1. an isolated pair of neutral Cl and Kr atoms, lowest electronic state found, classical scattering by the repulsive part of the potential, by centre-of-mass energy: scalar-relativistic ωB97M-V (remark: not checked against measurements) momentum-transport cross section for collisions at 100 eV 4.11 Å², momentum-transport cross section for collisions at 300 eV 2.40 Å², momentum-transport cross section for collisions at 1000 eV 1.14 Å², momentum-transport cross section for collisions at 3000 eV 0.544 Å²
2. an isolated pair of neutral H and Zr atoms, lowest electronic state found, classical scattering by the repulsive part of the potential, by centre-of-mass energy: scalar-relativistic r2SCAN (remark: not checked against measurements) momentum-transport cross section for collisions at 100 eV 1.11 Å², momentum-transport cross section for collisions at 300 eV 0.501 Å², momentum-transport cross section for collisions at 1000 eV 0.164 Å², momentum-transport cross section for collisions at 3000 eV 0.0519 Å²
3. isolated neutral Mg–Cu diatomic system, lowest state found, classical two-body scattering using the repulsive portion of V(R), COM collision energy: scalar-relativistic ωB97M-V (remark: not checked against measurements) momentum-transport cross section for collisions at 100 eV 2.82 Å², momentum-transport cross section for collisions at 300 eV 1.68 Å², momentum-transport cross section for collisions at 1000 eV 0.801 Å², momentum-transport cross section for collisions at 3000 eV 0.367 Å²
4. isolated neutral Cd–Te diatomic system, lowest state found, classical two-body scattering using the repulsive portion of V(R), COM collision energy: scalar-relativistic PBE0 (remark: not checked against measurements) momentum-transport cross section for collisions at 100 eV 5.43 Å², momentum-transport cross section for collisions at 300 eV 3.58 Å², momentum-transport cross section for collisions at 1000 eV 2.04 Å², momentum-transport cross section for collisions at 3000 eV 1.10 Å²
5. isolated neutral H–Hf diatomic system, lowest state found, classical two-body scattering using the repulsive portion of V(R), COM collision energy: scalar-relativistic ωB97M-V (remark: not checked against measurements) momentum-transport cross section for collisions at 100 eV 1.17 Å², momentum-transport cross section for collisions at 300 eV 0.569 Å², momentum-transport cross section for collisions at 1000 eV 0.222 Å², momentum-transport cross section for collisions at 3000 eV 0.0821 Å²
6. isolated neutral Te–I diatomic system, lowest state found, classical two-body scattering using the repulsive portion of V(R), COM collision energy: scalar-relativistic MP2 (remark: not checked against measurements) momentum-transport cross section for collisions at 100 eV 6.11 Å², momentum-transport cross section for collisions at 300 eV 3.86 Å²
7. isolated neutral Ca–Ir diatomic system, lowest state found, classical two-body scattering using the repulsive portion of V(R), COM collision energy: scalar-relativistic PBE0 (remark: not checked against measurements) momentum-transport cross section for collisions at 100 eV 4.09 Å², momentum-transport cross section for collisions at 300 eV 2.65 Å², momentum-transport cross section for collisions at 1000 eV 1.50 Å², momentum-transport cross section for collisions at 3000 eV 0.791 Å²
8. isolated neutral Ga–In diatomic system, lowest state found, classical two-body scattering using the repulsive portion of V(R), COM collision energy: scalar-relativistic Hartree-Fock (remark: not checked against measurements) momentum-transport cross section for collisions at 100 eV 4.51 Å², momentum-transport cross section for collisions at 300 eV 2.90 Å², momentum-transport cross section for collisions at 1000 eV 1.58 Å², momentum-transport cross section for collisions at 3000 eV 0.830 Å²
9. isolated neutral He–Fe diatomic system, lowest state found, classical two-body scattering using the repulsive portion of V(R), COM collision energy: scalar-relativistic Hartree-Fock (remark: not checked against measurements) momentum-transport cross section for collisions at 100 eV 1.19 Å², momentum-transport cross section for collisions at 300 eV 0.558 Å², momentum-transport cross section for collisions at 1000 eV 0.221 Å², momentum-transport cross section for collisions at 3000 eV 0.0761 Å²
10. isolated neutral S–Ag diatomic system, lowest state found, classical two-body scattering using the repulsive portion of V(R), COM collision energy: scalar-relativistic r2SCAN (remark: not checked against measurements) momentum-transport cross section for collisions at 100 eV 3.74 Å², momentum-transport cross section for collisions at 300 eV 2.35 Å², momentum-transport cross section for collisions at 1000 eV 1.25 Å², momentum-transport cross section for collisions at 3000 eV 0.605 Å²
11. isolated neutral Cl–Nb diatomic system, lowest state found, classical two-body scattering using the repulsive portion of V(R), COM collision energy: scalar-relativistic r2SCAN (remark: not checked against measurements) momentum-transport cross section for collisions at 100 eV 3.99 Å², momentum-transport cross section for collisions at 300 eV 2.42 Å², momentum-transport cross section for collisions at 1000 eV 1.21 Å², momentum-transport cross section for collisions at 3000 eV 0.580 Å²
12. isolated neutral Ne–Y diatomic system, lowest state found, classical two-body scattering using the repulsive portion of V(R), COM collision energy: scalar-relativistic PBE0 (remark: not checked against measurements) momentum-transport cross section for collisions at 100 eV 3.11 Å², momentum-transport cross section for collisions at 300 eV 1.78 Å², momentum-transport cross section for collisions at 1000 eV 0.891 Å², momentum-transport cross section for collisions at 3000 eV 0.402 Å²
13. isolated neutral V–I diatomic system, lowest state found, classical two-body scattering using the repulsive portion of V(R), COM collision energy: scalar-relativistic CCSD(T) (remark: not checked against measurements) momentum-transport cross section for collisions at 100 eV 4.77 Å², momentum-transport cross section for collisions at 300 eV 2.92 Å², momentum-transport cross section for collisions at 1000 eV 1.49 Å², momentum-transport cross section for collisions at 3000 eV 0.770 Å²
14. isolated neutral Co–I diatomic system, lowest state found, classical two-body scattering using the repulsive portion of V(R), COM collision energy: scalar-relativistic Hartree-Fock (remark: not checked against measurements) momentum-transport cross section for collisions at 100 eV 4.55 Å², momentum-transport cross section for collisions at 300 eV 2.84 Å², momentum-transport cross section for collisions at 1000 eV 1.53 Å², momentum-transport cross section for collisions at 3000 eV 0.807 Å²
15. an isolated pair of neutral Nb and Te atoms, lowest electronic state found, classical scattering by the repulsive part of the potential, by centre-of-mass energy: scalar-relativistic LDA (remark: not checked against measurements) momentum-transport cross section for collisions at 100 eV 5.49 Å², momentum-transport cross section for collisions at 300 eV 3.44 Å², momentum-transport cross section for collisions at 1000 eV 1.89 Å², momentum-transport cross section for collisions at 3000 eV 1.02 Å²
16. an isolated pair of neutral Ti and Rh atoms, lowest electronic state found, classical scattering by the repulsive part of the potential, by centre-of-mass energy: scalar-relativistic MP2 (remark: not checked against measurements; less sure, as one determinant describes the pair poorly; far from CCSD(T), as second order isn't enough) momentum-transport cross section for collisions at 100 eV 3.59 Å², momentum-transport cross section for collisions at 300 eV 2.36 Å², momentum-transport cross section for collisions at 1000 eV 1.35 Å², momentum-transport cross section for collisions at 3000 eV 0.693 Å²
17. isolated neutral Co–Cs diatomic system, lowest state found, classical two-body scattering using the repulsive portion of V(R), COM collision energy: scalar-relativistic ωB97M-V (remark: not checked against measurements) momentum-transport cross section for collisions at 100 eV 4.26 Å², momentum-transport cross section for collisions at 300 eV 2.75 Å², momentum-transport cross section for collisions at 1000 eV 1.54 Å², momentum-transport cross section for collisions at 3000 eV 0.815 Å²
18. isolated neutral Na–V diatomic system, lowest state found, classical two-body scattering using the repulsive portion of V(R), COM collision energy: scalar-relativistic r2SCAN (remark: not checked against measurements) momentum-transport cross section for collisions at 100 eV 2.85 Å², momentum-transport cross section for collisions at 300 eV 1.50 Å², momentum-transport cross section for collisions at 1000 eV 0.690 Å², momentum-transport cross section for collisions at 3000 eV 0.306 Å²
19. an isolated pair of neutral Be and Y atoms, lowest electronic state found, classical scattering by the repulsive part of the potential, by centre-of-mass energy: scalar-relativistic MP2 (remark: not checked against measurements; less sure, as one determinant describes the pair poorly) momentum-transport cross section for collisions at 100 eV 2.35 Å², momentum-transport cross section for collisions at 300 eV 1.22 Å², momentum-transport cross section for collisions at 1000 eV 0.522 Å², momentum-transport cross section for collisions at 3000 eV 0.204 Å²
20. isolated neutral Ar–Ag diatomic system, lowest state found, classical two-body scattering using the repulsive portion of V(R), COM collision energy: scalar-relativistic CCSD(T) (remark: not checked against measurements) momentum-transport cross section for collisions at 100 eV 4.04 Å², momentum-transport cross section for collisions at 300 eV 2.45 Å², momentum-transport cross section for collisions at 1000 eV 1.32 Å², momentum-transport cross section for collisions at 3000 eV 0.648 Å²
21. isolated neutral Ba–Hg diatomic system, lowest state found, classical two-body scattering using the repulsive portion of V(R), COM collision energy: scalar-relativistic MP2 (remark: not checked against measurements; less sure, as one determinant describes the pair poorly) momentum-transport cross section for collisions at 1000 eV 2.34 Å², momentum-transport cross section for collisions at 3000 eV 1.31 Å²
22. isolated neutral Cd–Ir diatomic system, lowest state found, classical two-body scattering using the repulsive portion of V(R), COM collision energy: scalar-relativistic LDA (remark: not checked against measurements) momentum-transport cross section for collisions at 100 eV 5.40 Å², momentum-transport cross section for collisions at 300 eV 3.55 Å², momentum-transport cross section for collisions at 1000 eV 2.07 Å², momentum-transport cross section for collisions at 3000 eV 1.18 Å²
23. isolated neutral He–Lu diatomic system, lowest state found, classical two-body scattering using the repulsive portion of V(R), COM collision energy: scalar-relativistic CCSD(T) (remark: not checked against measurements; less sure, as one determinant describes the pair poorly) momentum-transport cross section for collisions at 100 eV 1.72 Å², momentum-transport cross section for collisions at 300 eV 0.877 Å², momentum-transport cross section for collisions at 1000 eV 0.377 Å², momentum-transport cross section for collisions at 3000 eV 0.153 Å²
24. an isolated pair of neutral Tc and Ir atoms, lowest electronic state found, classical scattering by the repulsive part of the potential, by centre-of-mass energy: scalar-relativistic PBE0 (remark: not checked against measurements) momentum-transport cross section for collisions at 100 eV 4.80 Å², momentum-transport cross section for collisions at 300 eV 3.30 Å², momentum-transport cross section for collisions at 1000 eV 1.98 Å², momentum-transport cross section for collisions at 3000 eV 1.12 Å²